DFT results

With DFT-PBEsol, we obtain for CaLaIrZn (space group #38) an intrinsic resistivity at 300 K of 41 μΩ·cm.

Calculations on Pd4AgGaP (space group P4/mmm) with DFT-PBEsol (remark: without LO-TO splitting) yield a highest-frequency Γ mode without LO–TO splitting of 330 cm⁻¹.